InGaZnO4 (amorphous, quench rate = 270 K/ps), O atom (bonded to 1 In and 2 Zn; to 1 In, 1 Ga and 2 Zn without the defect; 3.06 Å from the defect) at an O vacancy (charge +2; the missing O was bonded to 1 In, 1 Ga and 1 Zn; nearest metals In at 2.6 Å, Zn at 2.7 Å, Zn at 2.8 Å, Ga at 2.9 Å and In at 3.1 Å) by LAK on r²SCAN geometries (remark: such values missed their lab check; a learned potential made the glass; includes a lasting rearrangement of the glass) -> ¹⁷O quadrupolar coupling constant C_Q 4.00 MHz